{"formula": "In4Se3S", "sg": "Pmm2, No. 25", "case": "silicon substituting for indium (Si_In) (site 4 of 4), 1 in 16", "xc": "r2SCAN+D3(BJ)", "remark": "doubtful: the moment doesn't fit the electron count, so bands are partly filled on this k-mesh", "total spin magnetic moment of the cell [μ_B]": 0.555, "largest atomic spin magnetic moment [μ_B]": 0.049}
{"formula": "zinc-blende GaSb", "case": "tantalum substituting for gallium (Ta_Ga), 3.7% Ta", "xc": "PBE0", "total spin magnetic moment of the cell [μ_B]": 2, "largest atomic spin magnetic moment [μ_B]": 1.195}
{"formula": "Ga5AlP3Sb3", "sg": "Pmm2", "case": "neutral P vacancy (site 2 of 3), 24-atom cell", "xc": "r²SCAN", "remark": "doubtful", "total spin magnetic moment of the cell [μ_B]": 0.500, "largest atomic spin magnetic moment [μ_B]": 0.057}
{"formula": "NaCuZr2F11", "sg": "P-1, No. 2", "case": "neutral interstitial argon atom (Ar_i), 30-atom cell", "xc": "r2SCAN+rVV10", "total spin magnetic moment of the cell [μ_B]": 2, "largest atomic spin magnetic moment [μ_B]": 0.812}